Calculated properties

orthorhombic Ga₃AlPAs₃ in Pmm2, No. 25, under biaxial strain of +1.5% in the (001) plane, other dimensions fixed; HSE; calculated minimum direct energy gap: 1.712 eV
tetragonal TiGeO₄ in I-4m2, No. 119; DD-r2SCANH; calculated minimum direct energy gap: 4.780 eV
ZrTi2Ni3Si3 in P3m1; GW (G0W0 from r2SCAN); calculated minimum direct energy gap: 1.530 eV
hexagonal Ca₄Ta₂O₉ in P6₃/m, No. 176; r2SCAN50; calculated minimum direct energy gap: 9.666 eV